We ran DFT-PBEsol on a neutral germanium-on-silicon antisite defect (site 5 of 7) in Ge2Si7C [Cm] (30-atom supercell, referenced to the pure elements) and found that its formation energy is 0.17 eV.